First-principles data

amorphous gallium zinc oxide with an atomic Ga:Zn ratio of 1:1, O atom (bonded to 2 Ga and 1 Zn; to 2 Ga and 2 Zn without the defect; 3.58 Å from the defect) at interstitial H (charge -1; as a hydroxyl; nearest metals Ga at 2.4 Å, Zn at 2.4 Å, Zn at 2.7 Å, Zn at 3.1 Å and Zn at 3.2 Å) by LAK on r2SCAN geometries (remark: such values missed their lab check; a learned potential made the glass; metals trap two of the electrons, and in HSE06 such forms are almost never as stable as charge +1; includes a lasting rearrangement of the glass) => ¹⁷O quadrupole coupling C_Q (eQV_zz/h) 3.95 MHz
In2O3 in the amorphous phase, O atom (bonded to 4 In; 3.52 Å from the defect) at interstitial H (charge +1; as a hydroxyl; nearest metals In at 2.5 Å, In at 2.6 Å, In at 2.9 Å, In at 3.1 Å and In at 3.3 Å) by LAK on r2SCAN geometries (remark: such values missed their lab check; a learned potential made the glass; the structure isn't a minimum in HSE06) => ¹⁷O quadrupole coupling C_Q (eQV_zz/h) 3.86 MHz
amorphous Ga2O3, O atom (bonded to 3 Ga at 1.83 to 2.00 Å), defect-free, quenched sample 4 by r2SCAN with semicore states (remark: such values missed their lab check; a learned potential made the glass) => ¹⁷O quadrupole coupling C_Q (eQV_zz/h) 6.16 MHz
a-In–Ga–Zn–O with cation ratio In:Ga:Zn = 2:2:1, O atom (bonded to 1 In and 2 Ga at 1.83 to 2.33 Å), defect-free, quenched sample 2 by r²SCAN (remark: such values missed their lab check; a learned potential made the glass) => ¹⁷O quadrupole coupling C_Q (eQV_zz/h) -4.73 MHz, quadrupolar asymmetry 0.49
amorphous indium gallium oxide with an atomic In:Ga ratio of 1:1, O atom (bonded to 2 In and 1 Ga; 2.58 Å from the defect) at interstitial H (charge +1; as a hydroxyl; nearest metals Ga at 2.4 Å, Ga at 2.5 Å, In at 2.5 Å, In at 2.6 Å and Ga at 3.1 Å) by LAK on r2SCAN geometries (remark: such values missed their lab check; a learned potential made the glass) => ¹⁷O quadrupole coupling C_Q (eQV_zz/h) 4.62 MHz
a-In–Ga–Zn–O with cation ratio In:Ga:Zn = 2:1:3, O atom (neighbours Ga at 1.80 Å (which has 4 O), In at 2.15 Å (5 O), In at 2.19 Å (5 O); 2.53 Å from the defect) at an O vacancy holding one H (charge +1; as H on metal; the missing O was bonded to 1 In, 2 Ga and 1 Zn; nearest metals Ga at 1.8 Å, Zn at 2.0 Å, Ga at 2.3 Å, In at 2.6 Å and In at 3.3 Å) by HSE06 on r2SCAN geometries (remark: such values missed their lab check; a learned potential made the glass) => ¹⁷O quadrupole coupling C_Q (eQV_zz/h) 5.85 MHz, quadrupolar asymmetry 0.45
low-density amorphous InGaZnO4 (5.24 g/cm³), O atom (of a hydroxyl; neighbours Zn at 1.97 Å (which has 4 O), In at 2.12 Å (4 O), In at 2.49 Å (6 O); H at 0.975 Å; 0.97 Å from the defect) at interstitial H (charge +1; as a hydroxyl; nearest metals Zn at 2.4 Å, In at 2.6 Å, In at 2.9 Å, In at 3.1 Å and Ga at 3.2 Å) by r²SCAN (remark: such values missed their lab check; a learned potential made the glass) => ¹⁷O quadrupole coupling C_Q (eQV_zz/h) -6.35 MHz, quadrupolar asymmetry 0.50
amorphous In-Ga-Zn oxide (In:Ga:Zn = 3:1:2), O atom (bonded to 2 In and 1 Ga at 1.84 to 2.15 Å), defect-free, quenched sample 7 by LAK on r2SCAN geometries (remark: such values missed their lab check; a learned potential made the glass) => ¹⁷O quadrupole coupling C_Q (eQV_zz/h) 3.30 MHz
a-In–Ga–Zn–O with cation ratio In:Ga:Zn = 3:2:1, O atom (bonded to 3 In and 1 Ga at 1.91 to 2.35 Å), defect-free, quenched sample 2 by r²SCAN (remark: such values missed their lab check; a learned potential made the glass) => ¹⁷O quadrupole coupling C_Q (eQV_zz/h) 1.62 MHz, quadrupolar asymmetry 0.47
a-In–Ga–Zn–O with cation ratio In:Ga:Zn = 2:1:1, O atom (bonded to 3 In; 3.20 Å from the defect) at interstitial H (charge -1; as H on metal; nearest metals In at 1.8 Å, In at 2.3 Å, Zn at 2.4 Å, Zn at 3.0 Å and Zn at 3.1 Å) by LAK on r2SCAN geometries (remark: such values missed their lab check; a learned potential made the glass; usually not the lowest form at this charge) => ¹⁷O quadrupole coupling C_Q (eQV_zz/h) 4.07 MHz
amorphous indium gallium oxide with an atomic In:Ga ratio of 1:2, O atom (neighbours Ga at 1.81 Å (which has 4 O), Ga at 1.90 Å (6 O), In at 2.02 Å (5 O); 2.5 Å from the defect) at an O vacancy holding one H (charge +1; as H on metal; the missing O was bonded to 2 In and 2 Ga; nearest metals Ga at 1.8 Å, Ga at 2.2 Å, In at 2.3 Å, In at 2.7 Å and Ga at 3.5 Å) by LAK on r2SCAN geometries (remark: such values missed their lab check; a learned potential made the glass; includes a lasting rearrangement of the glass) => ¹⁷O quadrupole coupling C_Q (eQV_zz/h) 5.06 MHz, quadrupolar asymmetry 0.06
amorphous indium zinc oxide with an atomic In:Zn ratio of 1:3, O atom (bonded to 4 Zn; 2.54 Å from the defect) at an O vacancy holding one H (charge -1; as H on metal; the missing O was bonded to 4 Zn; nearest metals Zn at 1.3 Å, Zn at 1.7 Å, Zn at 1.7 Å, Zn at 2.8 Å and In at 3.3 Å) by LAK on r2SCAN geometries (remark: such values missed their lab check; a learned potential made the glass; it may ionize in a larger cell; metals trap two of the electrons, and in HSE06 such forms are almost never as stable as charge +1; includes a lasting rearrangement of the glass) => ¹⁷O quadrupole coupling C_Q (eQV_zz/h) -1.57 MHz
amorphous indium gallium oxide with an atomic In:Ga ratio of 3:1, O atom (bonded to 4 In; 2.64 Å from the defect) at an O vacancy holding two H (charge +2; as one H on metal and a hydroxyl; the missing O was bonded to 3 In; nearest metals In at 1.8 Å, In at 2.2 Å, In at 2.3 Å, In at 3.7 Å and In at 3.7 Å) by LAK on r2SCAN geometries (remark: such values missed their lab check; a learned potential made the glass) => ¹⁷O quadrupole coupling C_Q (eQV_zz/h) 2.09 MHz
a-In–Ga–Zn–O with cation ratio In:Ga:Zn = 5:1:3, O atom (bonded to 1 In, 1 Ga and 1 Zn at 1.77 to 2.09 Å), defect-free, quenched sample 2 by LAK on r2SCAN geometries (remark: such values missed their lab check; a learned potential made the glass) => ¹⁷O quadrupole coupling C_Q (eQV_zz/h) 4.38 MHz
a-In–Ga–Zn–O with cation ratio In:Ga:Zn = 1:1:2, O atom (bonded to 2 In, 1 Ga and 1 Zn; 3.99 Å from the defect) at an O vacancy (charge 0; the missing O was bonded to 3 In and 1 Zn; nearest metals In at 1.8 Å, Zn at 1.8 Å, In at 2.2 Å, In at 2.9 Å and Zn at 3.7 Å) by LAK on r2SCAN geometries (remark: such values missed their lab check; a learned potential made the glass) => ¹⁷O quadrupole coupling C_Q (eQV_zz/h) -2.84 MHz
a-In–Ga–Zn–O with cation ratio In:Ga:Zn = 3:1:1, O atom (bonded to 3 In and 1 Zn; 3.06 Å from the defect) at interstitial H (charge -1; as H on metal; nearest metals In at 1.8 Å, Ga at 1.9 Å, In at 2.8 Å, In at 3.0 Å and In at 3.2 Å) by LAK on r2SCAN geometries (remark: such values missed their lab check; a learned potential made the glass; usually not the lowest form at this charge) => ¹⁷O quadrupole coupling C_Q (eQV_zz/h) -2.04 MHz